First-principles data

formula & space group & case & theory & result \\
\hline
RbCuTe₃ & P1̄, No. 2 & - & HSE06 & theoretical electronic band gap 0.75 eV \\
zircon-type NdVO₄ & - & (101) surface plane & r2SCAN & E_surf 1.06 J/m2 \\
alpha-Zn2V2O7 & C2/c & - & DD-RSH-CAM with spin-orbit coupling & theoretical electronic band gap 5.66 eV \\
CaTa2Ir2 & I4/mmm & - & r2SCAN & magnetization M 0.00 μB/atom \\